DFT results

Within HSE06, orthorhombic Nb<sub>2</sub>NiS<sub>5</sub> (space group Cmcm) is found to have a calculated smallest direct gap of 0.33 eV, a calculated E<sub>g</sub>^SOC of 0.33 eV and a calculated minimum direct band gap with spin-orbit coupling of 0.33 eV.